Simulation summary

formula & space group & theory & remark & ΔE_mix vs. P63/mmc Nb2Co3Al and P63/mmc Nb2Ni3Al [meV per atom] \\
\hline
Nb4Co3Ni3Al2 & Pm & r2SCAN+rVV10 & doubtful: the cell and its end members may not have kept one structure & -8.895 \\